DFT results

* low-density amorphous InGaZnO4 (4.75 g/cm³), Ga atom (bonded to 4 O; to 5 O without the defect; 2.03 Å from the defect) at an O vacancy (charge 0; the missing O was bonded to 3 In and 1 Ga; nearest metals In at 2.0 Å, Ga at 2.0 Å, In at 2.2 Å, In at 2.5 Å and Zn at 3.5 Å): r2SCAN meta-GGA (remark: not checked against measurements; a learned potential made the glass; with the core hole its sign may differ) initial-state Ga 1s binding-energy shift (relative to its element's mean in the defect-free film) -0.15 eV, initial-state Ga 1s binding-energy shift (relative to the same atom without the defect) -0.17 eV